Q: What does harmonic transition-state theory on RPBE//rev-vdW-DF2 give for the reaction CH3CH(CH3)NHCCH* → CH3CH(CH3)NCCH* + H* on Co/Si-terminated CoSi(100)?
A: The base-10 logarithm of the forward reaction rate constant in s⁻¹ at 200 °C is 3.9, the base-10 logarithm of the forward reaction rate constant in s⁻¹ at 300 °C is 5.5, the base-10 logarithm of the forward reaction rate constant in s⁻¹ at 400 °C is 6.7, the log10 of the reverse reaction rate per site in s⁻¹ at unit coverages and 300 °C is 8.2 and the log10 of the reactive sticking coefficient at 300 °C is 0.0.

Task: estimate the r2SCAN result for bromine incorporated on the arsenic sublattice in ZB GaAs.
Answer: Bader charge of the Br atom in charge state +2 -0.57 e, Bader charge of the Br atom in charge state +1 -0.56 e and Bader charge of the Br atom in charge state 0 -0.60 e

Task: estimate the r2SCAN result for hydrogen trapped by the ruthenium vacancy in RuO2 [P42/mnm] (H next to 1 O) (remark: run without spin, though r2SCAN would give the crystal moments; it has a very soft mode at the vacancy, so its vibrations are rough).
Answer: ħω_min of the three H normal modes (frozen host) 23 meV, H LVM energy (middle of 3 modes, fixed host) 106 meV and energy of the highest of the three local vibrational modes of H in a frozen host lattice 440 meV

Q: What does PBEsol on r2SCAN geometries give for vacancy-mediated migration of silver in MoSi2 [I4/mmm] (on Si's site, paired with a vacancy of Si) (remark: not checked against measurements; activation energies built on it missed their lab check)?
A: The migration barrier within the (001) plane is 0.64 eV, the upper-bound activation energy for migration in three dimensions is 1.77 eV and the highest saddle-point energy for solute jumps, relative to the most stable solute–vacancy pair is 0.15 eV.

Task: estimate the PBEsol ΔSCF on r2SCAN+rVV10 geometries result for a C atom (in CH3; bonded to 3 H, and to Ga of the surface) of reacted GaMe3 (split into C2H6Ga (on O) and CH3 (on Ga)) on InGaZnO4 (amorphous, 6.9 surface OH per nm²) (coverage 0.86 per nm²) (remark: not checked against measurements; one small patch, and a learned potential made the glass; the surface is metastable, as it has a lower form; other products may be lower).
Answer: C 1s binding energy shift with respect to C bound to 3 H and one Ga in gaseous trimethylgallium -1.26 eV

Task: estimate the DD-r2SCAN + one-dimensional multiphonon theory with HSE06 coupling result for a silver substitutional in alpha-Ge (net spin 2 μB at charge -1 and 1 μB at charge -2) (remark: the spin is unsure; from an extrapolated curve; other routes probably dominate; such values missed their lab check badly, and real capture can be far faster).
Answer: electron capture cross-section σn at 300 K via direct multiphonon emission, defect charge q = -1 before capture 5.6e-19 cm²

Q: What does r2SCAN-D4/SMD//B3LYP-D4 with 12 explicit outer waters give for the conversion of [Cu(H2O)4]⁺ plus C3H4N2 to [Cu(C3H4N2)(H2O)2]⁺ plus 2 H2O in aqueous medium (ligand, in any protonation state: imidazole) (remark: the same calculation in ωB97M-V/SMD missed its lab check; the method's mean absolute error on like measurements is 1.9 log units; a structure keeps a stray imaginary mode)?
A: The log10 of the association constant at 25 °C is 6.6.

Task: estimate the HSE06 result for gold at an interstitial site in HfZrO4 [Pc] (an ordered alloy, in the lowest form on its migration path) (remark: depends on the cell's size; a rival form or path lies close; not checked against measurements).
Answer: lowest eigenvalue of the elastic dipole tensor in charge state +3, with the Fermi level at the VBM (positive for lattice expansion) 24.8 eV, intermediate principal double-force moment of the defect (elastic dipole, positive = expansive), charge +3, Fermi level at the top of the valence band 26.3 eV and largest eigenvalue of the defect force-dipole tensor at charge +3, with the Fermi level at the valence band edge (positive when the defect expands the lattice) 49.4 eV

Q: What does optB88-vdW//rev-vdW-DF2 give for CH3C(CH)NH2 adsorbed on the Si-terminated CoSi2(111) surface (remark: the same calculation in rev-vdW-DF2 missed its lab check)?
A: The ΔEf (vs. CH4(g), NH3(g), H2(g)) is 2.35 eV.

Q: What does PBE0-D3(BJ)//ωB97X-D3(BJ) give for the gas-phase dissociative ionization e⁻ + GeH2(NMe2) → GeH(NMe2)⁺ + H + 2 e⁻ (remark: not checked against measurements)?
A: The thermodynamic threshold energy at 0 K is 9.93 eV.

Q: What does LAK give for β-NiAl (remark: not checked against measurements)?
A: The areal ballistic conductance for transport normal to the (001) plane is 0.979 ×10¹⁵ S/m², the areal ballistic conductance for transport normal to the (110) plane is 1.03 ×10¹⁵ S/m², the areal ballistic conductance for transport normal to the (111) plane is 1.08 ×10¹⁵ S/m² and the ⟨G/A⟩ in the ballistic limit, averaged over all plane normals is 1.03 ×10¹⁵ S/m².

Q: What does CCSD(T)//ωB97X-D3(BJ) give for the gas-phase dissociative electron attachment e⁻ + SnCl(OMe) → Sn(OMe)⁻ + Cl (remark: not checked against measurements)?
A: The thermodynamic threshold energy at 0 K is 3.20 eV.

Task: estimate the r2SCAN+rVV10 result for the etch step F2(g) → F (on a further Si and a further Si) + F (on its neighbour Si), with the surface's Si-Si parted (the first reaction of F2 near the Si-Si dimer bond of (*Si)2(*SiF)SiF) on Si(100)-(2×1), with one F on each dimer atom (1.18 nm² cell) (remark: not checked against measurements).
Answer: adsorption energy before reaction (negative if bound) -0.19 eV and reaction energy ΔEr from the isolated reactants to the product -6.77 eV

Q: What does PBEsol + non-self-consistent spin-orbit coupling on rescaled r2SCAN geometries give for an isolated [110] nanowire with a diameter of 1.53 nm, made of IrAl [Pm-3m] (58 atoms per repeat, as Al29Ir29, 300 K, current along the wire) (remark: not checked against measurements; functionals differ widely on its moments; its moments gain little, and may vanish with more k-points; the k-mesh may miscount a channel)?
A: The ballistic conductance is 9.25 G₀, the specific ballistic conductance Gb/A is 0.391 ×10¹⁵ S/m², the Sharvin conductance per unit area relative to the bulk value is 1.28 and the ratio of electrical conductivity to that of the bulk for a common constant relaxation time is 0.488.

Task: estimate the r2SCAN result for a complex of nitrogen incorporated on the carbon sublattice and oxygen at an interstitial site in 4H-SiC (4H polytype, charge -1, Cs symmetry, local vibrational mode: the highest of 2 found about its light atoms) (remark: further local modes may be missing).
Answer: harmonic frequency 1039 1/cm and harmonic frequency ω with the defect oxygen atom labeled as ¹⁸O instead of ¹⁶O 1011 1/cm

Task: estimate the PBEsol result for the step along [-111] on the (211) surface of Mo [Im-3m] (unreconstructed, one layer high, from the vicinal (734) surface with terraces 15.5 Å wide, for the Mo atom with 10 neighbours within 3.25 Å).
Answer: outward displacement from the bulk position normal to the vicinal surface -0.09 angstrom, average change from bulk in the lengths of bonds to neighboring atoms -1.7 % and centroid of the occupied d-projected DOS with respect to EF -2.39 eV

Task: estimate the r2SCAN result for polar orthorhombic (Pca21) Hf0.5Zr0.5O2 with C on 12.5% of the cation sites (stress-free, one quasi-random Hf14Zr14C4O64 cell) (remark: not checked against measurements).
Answer: lattice parameter a 5.285 angstrom, lattice parameter b 5.046 angstrom and c lattice parameter 5.096 angstrom

Task: estimate the PBEsol on r2SCAN+rVV10 geometries result for MgO in the rock-salt structure with Be occupying 1 of the 16 Mg sites in the cell ((111) film at 0% biaxial strain, space group R3m, pseudocubic axes a ≤ b ≤ c) (remark: not checked against measurements).
Answer: average Born effective charge of O along the a axis -1.97 e, mean O BEC along b -1.97 e and Born effective charge along c averaged over all O ions -1.97 e

Task: estimate the CCSD(T)//ωB97X-D3(BJ) result for the gas-phase dissociative ionization e⁻ + Zr(OMe) → Zr + OCH3⁺ (rearranged) + 2 e⁻ (remark: not checked against measurements; an atom's spin-orbit lowering may be too small).
Answer: thermodynamic threshold energy at 0 K 12.09 eV

Q: What does HSE06//r2SCAN+rVV10 give for a rearranged configuration of the OH-covered amorphous Al2O3 surface after exchange of 0.9 OH groups per nm² for Br (1.11 nm² cell) (remark: one patch of a glass that a learned potential made)?
A: The valence band edge of the top half of the slab, referenced to the vacuum level is -7.05 eV and the local LUMO energy in the slab's upper half (vacuum level as zero) is -1.75 eV.

Q: What does HSE06 give for a vacancy of O next to a vacancy of Zr in monoclinic ZrO2 [P21/c] (in its lowest form at each charge) (remark: not checked against measurements)?
A: The relaxation volume (charge state -3, electron reservoir at the VBM) is 5.2 Å³ and the relaxation volume in charge state -3 with the Fermi level at the conduction band minimum is 6.9 Å³.

Q: What does CCSD(T)//ωB97X-D3(BJ) give for the gas-phase abstraction pathway from BCl3 + SiCl3 to BCl2 + SiCl4 (remark: the same calculation in ωB97M-V missed its lab check on activation energies)?
A: The enthalpic barrier at 298 K from infinitely separated reactants along the doublet reaction path is 62.8 kJ/mol.

Q: What does RPBE ΔSCF on r2SCAN+rVV10 geometries give for an F atom (bonded to 3 Cu of the surface) of adsorbed atomic F on clean Cu(111) (coverage 1.14 per nm²) (remark: not checked against measurements)?
A: The F 1s binding energy shift relative to F bonded to H in gas-phase HF (work function of the adsorbate-free surface added) is -6.62 eV.

Q: What does r2SCAN+rVV10//rev-vdW-DF2 give for the reaction CuCl* → Cu* + Cl* on Al-terminated θ-CuAl2(001) precovered with 2.7 Al per nm² (1.46 nm² cell) (remark: the same calculation in rev-vdW-DF2 missed its lab check on clean surfaces' barriers; the surface itself rearranges; an adsorbed state may be short-lived; the saddle has no imaginary mode on a rigid slab)?
A: The intrinsic activation energy of the surface step, from the adsorbed reactant is 0.08 eV.